{"formula": "normal Si-Si bond with an extra H atom near the interface of SiO2 on the (001) face of relaxed Si0.25Ge0.75", "case": "d_int = 0.7 Å (in Si0.25Ge0.75, from interface #2)", "xc": "TASK", "remark": "one site in one model; shallow levels aren't counted; the passivant doesn't stay bonded at the defect; the defect moves or rebonds away from this site; its rebonding leaves an atom further out short of a bond", "most stable defect charge state with the Fermi energy at the valence-band maximum of Si0.25Ge0.75 [e]": 1, "thermodynamically stable charge state at EF = E_CBM in Si0.25Ge0.75 [e]": -1}